Calculated properties

DD-PBE0 run on an O vacancy in amorphous In-Ga-Zn oxide (In:Ga:Zn = 2:1:3) (remark: a learned potential made the glass; not checked against measurements) finished: standard deviation over sites of the lowest single-hop barrier (charge +2, the vacancy moves) = 0.35 eV